| crystal | symmetry | theory | result |
|---|---|---|---|
| Na2Ni2TiS4 | C2/m | r2SCAN | Ni quadrupolar coupling constant CQ (absolute value) 13.1 MHz; highest Ni NQR frequency 7.03 MHz; principal EFG component Vzz at the Ti site -2.63 ×10²¹ V/m²; EFG asymmetry (Ti) 0.48; Ti quadrupolar coupling constant CQ (absolute value) 15.7 MHz; highest Ti NQR frequency 3.28 MHz |
| SrZn2GaGe | Imm2 | r2SCAN | Ga quadrupolar coupling constant CQ (absolute value) 21.6 MHz; highest Ga NQR frequency 11.5 MHz; principal EFG component Vzz at the Ge site 2.65 ×10²¹ V/m²; EFG asymmetry (Ge) 0.54; Ge quadrupolar coupling constant CQ (absolute value) 12.6 MHz; highest Ge NQR frequency 2.05 MHz |
| KLaSiSe4 | P21 | r2SCAN+rVV10 | La quadrupolar coupling constant CQ (absolute value) 34.6 MHz; highest La NQR frequency 7.10 MHz; principal EFG component Vzz at the Si site -0.91 ×10²¹ V/m²; EFG asymmetry (Si) 0.55 |
| K2Na2Nd4Nb2O13 | C2/c | r2SCAN | Na quadrupolar coupling constant CQ (absolute value) 1.61 MHz; highest Na NQR frequency 0.806 MHz; principal EFG component Vzz at the Nb site 9.07 ×10²¹ V/m²; EFG asymmetry (Nb) 0.77; Nb quadrupolar coupling constant CQ (absolute value) 70.2 MHz; highest Nb NQR frequency 11.1 MHz |
| CeRuAsO | P4/nmm | r2SCAN | As quadrupolar coupling constant CQ (absolute value) 33.1 MHz; highest As NQR frequency 16.6 MHz; principal EFG component Vzz at the O site 0.04 ×10²¹ V/m²; EFG asymmetry (O) 0.00; O quadrupolar coupling constant CQ (absolute value) 0.026 MHz; highest O NQR frequency 0.008 MHz |
| BaSrIn2Cl6 | R3 | r2SCAN+rVV10 | Sr quadrupolar coupling constant CQ (absolute value) 29.3 MHz; highest Sr NQR frequency 4.89 MHz |
| Rb2LiVTe4 | Fddd | r2SCAN+rVV10 | Li quadrupolar coupling constant CQ (absolute value) 0.044 MHz; highest Li NQR frequency 0.022 MHz; principal EFG component Vzz at the V site -0.61 ×10²¹ V/m²; EFG asymmetry (V) 0.30; V quadrupolar coupling constant CQ (absolute value) 0.773 MHz; highest V NQR frequency 0.164 MHz |
| GdLuS3 | Cmcm | r2SCAN | Lu quadrupolar coupling constant CQ (absolute value) 594 MHz; highest Lu NQR frequency 126 MHz |
| CsBiCdCl6 | P312 | r2SCAN+rVV10 | Bi quadrupolar coupling constant CQ (absolute value) 8.47 MHz; highest Bi NQR frequency 1.41 MHz; principal EFG component Vzz at the Cd site -0.40 ×10²¹ V/m²; EFG asymmetry (Cd) 0.00; principal EFG component Vzz at the Cl site -8.09 ×10²¹ V/m²; EFG asymmetry (Cl) 0.70 |
| V2Mo5Cr | Pbam | r2SCAN | Cr quadrupolar coupling constant CQ (absolute value) 4.78 MHz; highest Cr NQR frequency 2.40 MHz |
| C4H7ONICl | P-1 | r2SCAN+rVV10 | N quadrupolar coupling constant CQ (absolute value) 3.91 MHz; highest N NQR frequency 2.99 MHz; principal EFG component Vzz at the I site 183 ×10²¹ V/m²; EFG asymmetry (I) 0.02; I quadrupolar coupling constant CQ (absolute value) 3044 MHz; highest I NQR frequency 913 MHz |
| CaCoSi2O6 pyroxene | - | r2SCAN+U | Co quadrupolar coupling constant CQ (absolute value) 104 MHz; highest Co NQR frequency 22.0 MHz; principal EFG component Vzz at the Si site -4.52 ×10²¹ V/m²; EFG asymmetry (Si) 0.49 |
| FrOCN | Ima2 | r2SCAN | O quadrupolar coupling constant CQ (absolute value) 7.00 MHz; highest O NQR frequency 2.10 MHz; principal EFG component Vzz at the N site -1.44 ×10²¹ V/m²; EFG asymmetry (N) 0.25; N quadrupolar coupling constant CQ (absolute value) 0.709 MHz; highest N NQR frequency 0.576 MHz |
| C14H13NO6Zn | P-1 | r2SCAN+rVV10 | Zn quadrupolar coupling constant CQ (absolute value) 9.63 MHz; highest Zn NQR frequency 2.60 MHz |
| Rb2MgHF3 | Immm | r2SCAN | Mg quadrupolar coupling constant CQ (absolute value) 4.56 MHz; highest Mg NQR frequency 1.34 MHz; principal EFG component Vzz at the H site 0.48 ×10²¹ V/m²; EFG asymmetry (H) 0.00; H quadrupolar coupling constant CQ (absolute value) 0.033 MHz; highest H NQR frequency 0.025 MHz |
| Np2AsON | P3m1 | r2SCAN | O quadrupolar coupling constant CQ (absolute value) 1.07 MHz; highest O NQR frequency 0.321 MHz; principal EFG component Vzz at the N site -0.57 ×10²¹ V/m²; EFG asymmetry (N) 0.00; N quadrupolar coupling constant CQ (absolute value) 0.280 MHz; highest N NQR frequency 0.210 MHz |
| RuB | Immm | r2SCAN | B quadrupolar coupling constant CQ (absolute value) 0.441 MHz; highest B NQR frequency 0.222 MHz |
| CaNiPdP2 | I-4m2 | r2SCAN | Ni quadrupolar coupling constant CQ (absolute value) 3.40 MHz; highest Ni NQR frequency 1.70 MHz; principal EFG component Vzz at the P site 5.22 ×10²¹ V/m²; EFG asymmetry (P) 0.18 |
| ScPd2Ge | Cmcm | r2SCAN | Pd quadrupolar coupling constant CQ (absolute value) 96.7 MHz; highest Pd NQR frequency 27.5 MHz; principal EFG component Vzz at the Ge site 4.09 ×10²¹ V/m²; EFG asymmetry (Ge) 0.56; Ge quadrupolar coupling constant CQ (absolute value) 19.4 MHz; highest Ge NQR frequency 3.15 MHz |
| Na3AuIn2 | Fd-3m | r2SCAN | In quadrupolar coupling constant CQ (absolute value) 12.1 MHz; highest In NQR frequency 2.01 MHz |
| GdCo2Si2 | I4/mmm | r2SCAN | Co quadrupolar coupling constant CQ (absolute value) 39.6 MHz; highest Co NQR frequency 8.49 MHz; principal EFG component Vzz at the Si site 2.36 ×10²¹ V/m²; EFG asymmetry (Si) 0.00 |
| CaNi4Al8 | I4/mmm | r2SCAN | Ni quadrupolar coupling constant CQ (absolute value) 10.4 MHz; highest Ni NQR frequency 5.37 MHz |
| Sc2NbZn6 | P6/mmm | r2SCAN | Nb quadrupolar coupling constant CQ (absolute value) 107 MHz; highest Nb NQR frequency 17.9 MHz; principal EFG component Vzz at the Zn site 5.75 ×10²¹ V/m²; EFG asymmetry (Zn) 0.40; Zn quadrupolar coupling constant CQ (absolute value) 17.0 MHz; highest Zn NQR frequency 4.94 MHz |
| AgCu3Co4O12 | Im-3 | r2SCAN+U | O quadrupolar coupling constant CQ (absolute value) 6.77 MHz; highest O NQR frequency 2.02 MHz |
| CsBiCl14 | P1 | r2SCAN+rVV10 | Bi quadrupolar coupling constant CQ (absolute value) 269 MHz; highest Bi NQR frequency 42.7 MHz |
| CaMnCuAs2 | I-4m2 | r2SCAN | Mn quadrupolar coupling constant CQ (absolute value) 13.2 MHz; highest Mn NQR frequency 3.97 MHz; principal EFG component Vzz at the Cu site 1.55 ×10²¹ V/m²; EFG asymmetry (Cu) 0.00; Cu quadrupolar coupling constant CQ (absolute value) 8.24 MHz; highest Cu NQR frequency 4.12 MHz |
| BSF | P21/m | r2SCAN+rVV10 | S quadrupolar coupling constant CQ (absolute value) 11.7 MHz; highest S NQR frequency 6.33 MHz; principal EFG component Vzz at the F site 14.9 ×10²¹ V/m²; EFG asymmetry (F) 0.04 |
| Ti2NiPt2CuZn2 | P-4m2 | r2SCAN | Ni quadrupolar coupling constant CQ (absolute value) 1.53 MHz; highest Ni NQR frequency 0.766 MHz; principal EFG component Vzz at the Cu site -0.03 ×10²¹ V/m²; principal EFG component Vzz at the Zn site -0.35 ×10²¹ V/m²; EFG asymmetry (Zn) 0.72; Zn quadrupolar coupling constant CQ (absolute value) 1.02 MHz |
| LaMg2Zn3 | P6/mmm | r2SCAN | Mg quadrupolar coupling constant CQ (absolute value) 3.91 MHz; highest Mg NQR frequency 1.17 MHz; principal EFG component Vzz at the Zn site 1.31 ×10²¹ V/m²; EFG asymmetry (Zn) 0.82; Zn quadrupolar coupling constant CQ (absolute value) 3.85 MHz; highest Zn NQR frequency 1.05 MHz |
| HfPd2Au6 | C2/m | r2SCAN | Pd quadrupolar coupling constant CQ (absolute value) 70.2 MHz; highest Pd NQR frequency 21.0 MHz |
| MgIr4B4 | P42/nmc | r2SCAN | B quadrupolar coupling constant CQ (absolute value) 0.621 MHz; highest B NQR frequency 0.327 MHz |
| SrV2As2 | I4/mmm | r2SCAN | V quadrupolar coupling constant CQ (absolute value) 1.55 MHz; highest V NQR frequency 0.333 MHz; principal EFG component Vzz at the As site 1.95 ×10²¹ V/m²; EFG asymmetry (As) 0.00; As quadrupolar coupling constant CQ (absolute value) 14.7 MHz; highest As NQR frequency 7.33 MHz |